Calculated properties

* Y₂AgIn₂ in Pmc2₁, no. 26: r²SCAN volume per atom 24.8 A^3/atom
* TiPdSb in F4̄3m, no. 216: r²SCAN+rVV10 volume per atom 19.9 A^3/atom
* ZnMn3O4 in Pmm2: r²SCAN+U calculated band gap 0.87 eV
* NbMn₆AlC₂ in Fm3̄m, no. 225: r²SCAN net spin moment 1.48 μ_B/atom
* GaAl3O6 in P-1: r²SCAN enthalpy of formation -2.99 eV per atom
* Ca₂Sc₂O₅ in C2/m, no. 12: r²SCAN volume per atom 12.3 A^3/atom
* Hg₂GeBi₄ in R3̄m, no. 166: r²SCAN+rVV10 enthalpy of formation 0.06 eV per atom
* MoNi₄P in P2₁/m, no. 11: r²SCAN crystal density 8.84 g/cc, ΔE vs. competing phases 32 meV atom⁻¹, atomisation energy per atom 4.89 eV per atom, DOS(E_F) 0.86 per eV per atom